DFT results

formula  space group  case  functional  result
Ge5Si2C  Cmm2, orthorhombic  -  r²SCAN  longest C–neighbour distance in the first coordination sphere 2.131 Å
ZrTa2C  Cmmm  -  r²SCAN  longest C–neighbour distance in the first coordination sphere 2.417 Å
magnesium sesquicarbide (Mg2C3)  C2/m, monoclinic  -1.5% (100) biaxial strain  HSE06  longest C–neighbour distance in the first coordination sphere 1.317 Å; ε_zz (z normal to the (100) plane) 1.575 %
aluminum tetraoxycarbide (Al4CO4)  Cmc2_1, orthorhombic  under uniaxial strain of +1.5% in the [001] direction  HSE06  longest C–neighbour distance in the first coordination sphere 1.960 Å; average lateral strain -0.431 %
C2INO  P-1, triclinic  P = 2 GPa  HSE06+D3  longest C–neighbour distance in the first coordination sphere 1.196 Å; dilatation ΔV/V -18.95 %